When Al(CH3O)(CH3) at Al-terminated ZrAl3(110) (D0₂₃ phase) is calculated with rev-vdW-DF2, the shortest Al–Zr bond length between adsorbate and surface is 2.82 Å, the minimum Al(ads)-Al(surf) bond distance is 2.87 Å, the shortest O–Al bond length between adsorbate and surface is 1.88 Å, the intra-adsorbate Al–C bond length is 1.97 Å, the intra-adsorbate Al–O bond length is 1.87 Å and the intra-adsorbate C–O bond length is 1.44 Å.